Calculated properties

Formula, Symmetry, System, Theory, Remark, Result
alpha-aluminum oxide, "R-3c, No. 167", "Sb substitutional on Al, charge -3, spin 1/2, about C1 symmetry, nucleus: O with 4 Al at 1.82 to 2.00 Å, 3.0 Å from the atom with the most spin", DD-PBE0 on HSE06 geometries, this charge is never the stable one, ¹⁷O isotropic hyperfine coupling constant -97.5 MHz; uniaxial hyperfine constant b of the oxygen-17 nucleus (A∥ = a + 2b) -7.52 MHz; ¹⁷O quadrupolar coupling constant C_Q 2.27 MHz; N↑ − N↓ in the atom's Voronoi cell 0.084 electrons
boron carbide, "Cm, No. 8", Na interstitial, r²SCAN, -, Bader charge of the Na atom in charge state +1 0.77 e